[DFT (PBEsol)] tetragonal LiBaInBi2 [I-4m2, tetragonal]: average DOS within approximately ±0.2 eV of the Fermi level = 0.131 states/eV per atom
[r2SCAN meta-GGA] hexagonal BaLiSi [P63/mmc, hexagonal]: average DOS within approximately ±0.2 eV of the Fermi level = 1.468 states/eV per atom, Drude plasma energy ħω_p averaged over directions = 2.804 eV, in-plane Drude plasma frequency = 2.980 eV, Drude plasma energy ħω_p along the c axis = 2.412 eV, direction-averaged ρλ = 15.13 10⁻¹⁶ Ω m², ρ0λ within the basal plane = 13.45 10⁻¹⁶ Ω m²
[DFT-LDA] trigonal Pt5S3Se5Te2 [P3m1, trigonal], ε_biax = -2% in the (0001) plane: average DOS within approximately ±0.4 eV of the Fermi level = 0.290 states/eV per atom
[DFT (PBEsol)] tetragonal Nb2FePtSn2 [I-42d, tetragonal], +3% biaxial (100) strain at constant perpendicular cell length: strain energy per atom = 38.07 meV per atom, average in-plane normal stress (+ tensile, − compressive) = 10.20 GPa
[PBEsol+SOC] W3Fe5 [P4/mmm], at 3 GPa: average DOS within approximately ±0.2 eV of the Fermi level = 0.799 states/eV per atom, maximum local spin moment = 2.050 Bohr magnetons, magnitude of the largest atomic orbital magnetic moment = 0.098 Bohr magnetons
[HSE12] orthorhombic Ag5Si [Amm2, orthorhombic]: average DOS within approximately ±0.4 eV of the Fermi level = 0.271 states/eV per atom
[DFT (PBEsol)] AuAlS2 [R-3m]: formation energy = -0.8 eV/atom
[HSE06 hybrid DFT] tetragonal ordered AlP0.5Sb0.5 [P-4m2, tetragonal], ε_biax = -1% in the (110) plane: calculated band gap Eg = 1.2 eV